Computed values

Formula	Space group	Theory	Result
VCrAgO4	No. 129	r2SCAN+U	density 5.40 g/cm³; energy above competing phases 311 meV/atom
BNO4	No. 4	r2SCAN+rVV10	density 2.11 g/cm³; energy above competing phases 55 meV/atom; cohesive energy 4.89 eV/atom
RuMg3O5	No. 51	r2SCAN	density 4.43 g/cm³; energy above competing phases 45 meV/atom; cohesive energy 5.18 eV/atom
AlNi2Ba	No. 62	r2SCAN	density 5.87 g/cm³; energy above competing phases 261 meV/atom; cohesive energy 3.86 eV/atom; states at Fermi level 0.74 per eV per atom